First-principles data

AlSiSb (P3m1, trigonal), +3% (11-20) biaxial strain
functional: HSE06
calculated smallest direct gap: 0.312 eV

BeCd3Se2Te2 (Pmm2), on the lattice of BeHg3Se2Te2
functional: AM05
onset of strong absorption (10 per μm): 2.135 eV
reflectance at 589 nm: 28.76 %
refractive index at 589 nm: 3.246
extinction coefficient at 589 nm: 0.445
refractive index at 193 nm: 1.597
extinction coefficient at 193 nm: 2.120

Co2Pt2PdNi (P4mm), +1.5% biaxial strain in the (001) plane, other dimensions held
functional: PBEsol
remark: doubtful
energy relative to the unstrained cell: 9.372 meV/atom

CrGaB2O6 (R-3, rhombohedral), parallel spins
functional: HSE06
calculated band gap: 5.1 eV

PdAs2F12 (P-1)
functional: HSE06
calculated band gap: 2.8 eV

C6H14N4O4Te2 (P-1, triclinic), under an applied pressure of 1 GPa
functional: r2SCAN+D3(BJ)
volume: 11 Å³/atom

BaMn2Ge2 (I4/mmm), spins alternating (001) planes
functional: r²SCAN
remark: doubtful: it relaxed to a cell whose proportions differ from the given one's by over 8%
volume: 24 Å³/atom

ordered In0.25Al0.75As0.75P0.25 (Amm2, orthorhombic)
functional: r²SCAN
calculated smallest direct gap: 1.507 eV

ZrAuGa (P-6m2, hexagonal)
functional: HSEsol
density of states within about 0.4 eV of the Fermi level: 0.226 states/eV per atom

MnSb4Se7 (C2/m, monoclinic), spiral order, spins rotating in 120° steps
functional: PBEsol
calculated band gap: 0.0 eV

CrNi2Al (Pm-3m, cubic)
functional: PBEsol+DMFT
remark: not the ground state
largest lasting moment of a d shell in the paramagnet: 3.232 μB
largest instantaneous moment of a d shell: 3.535 μB

SbSc3Se6 (P2_1/m, monoclinic)
functional: rev-vdW-DF2
electron effective mass: 0.99 m_e

Mg5Zn (Pmma, orthorhombic)
functional: r²SCAN
lattice constant a: 9.606 Å
lattice constant b: 3.237 Å
lattice constant c: 8.118 Å
density: 2.459 g/cm³
mean distance to the nearest neighbour: 2.865 Å

MgIn2S4 (R-3m)
functional: vdW-DF3-opt2
lowest optical phonon at the zone centre (negative if imaginary): 31.30 cm⁻¹

Mn3FePb2F12 (C2, monoclinic)
functional: PBEsol
lowest optical phonon at the zone centre (negative if imaginary): -172.6 cm⁻¹

Ta2W4Mo (R-3m, rhombohedral)
functional: r²SCAN
lattice constant a: 4.512 Å
lattice constant c: 19.56 Å
density: 17.24 g/cm³
mean distance to the nearest neighbour: 2.734 Å
shortest distance from Mo to its first shell of neighbours: 2.762 Å
longest distance from Mo to its first shell of neighbours: 2.763 Å

Cs2GeCl5Br (I4mm, tetragonal), uniaxial strain ∥ [001]: -1.5%
functional: HSE06
volume: 33 Å³/atom

CoNiRu6 (Cmmm, orthorhombic)
functional: r²SCAN
magnetic moment: 1.0 μB/atom

ordered Mg0.5Hg0.5Se (P-4m2, tetragonal)
functional: r²SCAN
volume: 28 Å³/atom

CsInCdCl6 (P312)
functional: r²SCAN
remark: doubtful
hole mass (harmonic mean over directions): 8.592 m_e

AlAsSSe3 (P1, triclinic)
functional: MACE-MPA-0+D3(BJ) (machine-learned potential)
volume: 25 Å³/atom

NaBiTi2O6 (R3), -2.4% biaxial strain in the (0001) plane
functional: LDA
hole mass (harmonic mean over directions): 2.246 m_e

Cd5HgSe4Te2 (P3m1, trigonal)
functional: PBEsol
elastic constant C44: 11.77 GPa
Poisson's ratio (Hill average): 0.368
longitudinal speed of sound in a polycrystal: 3.287 km/s
transverse speed of sound in a polycrystal: 1.502 km/s
elastic Debye temperature: 161.7 K

CaPdSn4 (Cmcm, orthorhombic)
functional: r²SCAN
formation energy: -0.4 eV/atom